DFT results

Task: estimate the rev-vdW-DF2 result for the band of the antisymmetric C-H stretch of CH3 bonded to C (2 modes per cell) at the reacting site after the step O-H* + Ru(EtCp)(dmpd) → O-Ru(EtCp)* + Hdmpd (dmpd = 2,4-dimethylpentadienyl) on α-cristobalite SiO2(101) with 4.9 single silanols per nm² (1.6 nm² cell) (remark: such values missed their lab check in r2SCAN+rVV10; the product may have lower forms).
Answer: harmonic wavenumber (intensity-weighted mean) 3012 cm-1